Computed values

AM05 predicts that BaNi2GeSn [I4mm, No. 107] (remark: doubtful: it includes the strain energy of another functional's geometry) has a heat of formation of -0.4 eV atom⁻¹.

GFN1-xTB (tight binding) predicts that ordered AlP0.5As0.5 [P3m1, No. 156] (remark: without LO-TO splitting) has a highest phonon wavenumber at q = 0 (without LO–TO splitting) of 388 1/cm.

DFT (r2SCAN) predicts that Ti2ZrHfS8 [C222, No. 21] (remark: doubtful: the gap is so narrow that the bands may be crossed or inverted) has a computed energy gap of 0.0 eV.

DFT-PBEsol predicts that SnP [I4mm, No. 107] has a heat of formation of -0.1 eV atom⁻¹.

PBEsol+D3 gives ordered Cd0.5Zn0.5Se [R3m, No. 160] an atomic volume of 25 Å³/atom.

MACE-MPA-0 (machine-learned potential) gives Mo5Ta [Cmmm, No. 65] (biaxial ε_∥ = -1%, (001) plane) a strain-induced change in total energy of 6.055 meV per atom and a mean in-plane stress (negative in compression) of -6.106 GPa.

SevenNet-0 (machine-learned potential) predicts that Th2Al [I4/mcm] has a C44 of 16.85 GPa, a Hill-averaged Poisson ratio of 0.395, a longitudinal acoustic velocity (polycrystalline average) of 3.112 km s⁻¹, a polycrystalline shear wave velocity of 1.296 km s⁻¹ and a Θ_D (elastic) of 143.4 K.

DFT-PBEsol predicts that CuPt-ordered In0.5Ga0.5As [R3m, No. 160] (biaxial ε_∥ = +1.2%, (0001) plane) has a strain-induced change in total energy of 2.704 meV per atom and a mean in-plane stress (negative in compression) of 1.457 GPa.

HSE06@PBE predicts that BaGeO3 [P6_3mc, No. 186] has a computed direct gap E_g,dir of 5.452 eV.

optB88-vdW predicts that BiSb3Se3Te3 [R3m, No. 160] (remark: doubtful: the gap is so narrow that the bands may be inverted) has a m_e* of 0.17 mₑ.

PBE0 predicts that AlCl3 [C2/m] (-0.5% uniaxial strain along [010]) has a computed energy gap of 7.3 eV.

DFT (LDA) predicts that WV4CN4 [P3m1, No. 156] has a heat of formation of -1.2 eV atom⁻¹.